Simulation summary

Crystal & System & Theory & Remark & Highest occupied level of the slab's upper half (relative to vacuum) [eV] & Lowest unoccupied level of the slab's upper half (relative to vacuum) [eV] \\
\hline
initially adsorbate-free p(2×2) buckled-dimer Si$_{0.5}$Ge$_{0.5}$(100), bearing 13.1 adsorbed H atoms per nm² & 1.23 nm² surface cell & HSE06//r2SCAN+rVV10 & a rebuilt layer, which a real surface needn't reach; one random arrangement of the alloy; r2SCAN+rVV10 missed its lab check on level shifts & -5.29 & -3.28 \\